DFT results

Task: estimate the SevenNet-0 (machine-learned potential) result for Li2TaNbO6 (No. 148).
Answer: V/N 11 Å³ per atom

Task: estimate the rigid-ion Morse (force field) result for SnGe2O6 (No. 5) (biaxial ε∥ = -2.4%, (001) plane).
Answer: V/N 17 Å³ per atom